Simulation summary

[MACE-MPA-0 (machine-learned potential)] monoclinic Hf3SnSe8 in P2: shear modulus (VRH average) = 19.53 GPa, modulus of elasticity (Hill average) = 51.10 GPa, ν_VRH = 0.308, polycrystalline longitudinal sound velocity = 3.185 km/s, speed of sound (shear waves, polycrystal) = 1.678 km/s, θ_D^el = 189.4 K
[PBEsol] rhombohedral K4CdP2 in R-3m: shear modulus (VRH average) = 8.75 GPa, modulus of elasticity (Hill average) = 22.53 GPa, elastic stiffness constant C11 = 31.47 GPa, elastic stiffness constant C12 = 10.57 GPa, elastic stiffness constant C13 = 8.36 GPa, elastic stiffness constant C33 = 42.68 GPa
[GFN1-xTB (tight binding)] rhombohedral Pb4HgSe3Te2 in R3m: shear modulus (VRH average) = 40.08 GPa, modulus of elasticity (Hill average) = 104.5 GPa, elastic stiffness constant C11 = 133.0 GPa, elastic stiffness constant C12 = 49.05 GPa, elastic stiffness constant C13 = 78.12 GPa, elastic stiffness constant C33 = 123.1 GPa
[rVV10] monoclinic Sc3BiSe4Cl4 in Cm: shear modulus (VRH average) = 14.05 GPa, modulus of elasticity (Hill average) = 35.87 GPa, highest Gamma-point phonon wavenumber of the calculated cell = 296.8 1/cm, E_mix (ref. BiSeCl and ScSeCl, both P63mc) = 5.624 meV per atom, ν_VRH = 0.276, direction-averaged hole mass m_h (harmonic mean) = 2.241 m0